1. rhombohedral LaAlO3 (R-3c), Sr on La's site next to a vacancy of O: PBE0 (remark: a level of Sr_La–v_O may be missing) binding energy (positive if they attract) (Sr_La(-1) + v_O(+2) → Sr_La–v_O(+1)) 0.38 eV, binding energy (positive if they attract) (Sr_La(-1) + v_O(+1) → Sr_La–v_O(0)) 0.17 eV, binding energy (positive if they attract) (Sr_La(-1) + v_O(0) → Sr_La–v_O(-1)) -0.08 eV
2. monoclinic hafnium dioxide, O–H complex (O$_{\mathrm{i}}$–H$_{\mathrm{i}}$): HSE06 binding energy (positive if they attract) (Fermi level at the host's own trapped hole's level) -0.25 eV
3. monoclinic zirconium oxide, Ga–C complex (Ga$_{\mathrm{Zr}}$–C$_{\mathrm{O}}$): HSE06 (remark: some electrons of Ga_Zr(-3) may be the host's own) binding energy (positive if they attract) (Fermi level at the conduction band's bottom) 0.19 eV
4. beta-gallia, vacancy–Zr complex (Va$_{\mathrm{O}}$–Zr$_{\mathrm{Ga}}$): HSE06 (remark: Zr_Ga–v_O(+3) is lower with its parts further apart) binding energy (positive if they attract) (Zr_Ga(+1) + v_O(+2) → Zr_Ga–v_O(+3)) -1.05 eV
5. Ge (germanium), Al–Al complex (Al$_{\mathrm{Ge}}$–Al$_{\mathrm{Ge}}$): HSE06 binding energy (positive if they attract) (Fermi level at the valence band's top) -0.49 eV, binding energy (positive if they attract) (between neutral defects) -0.49 eV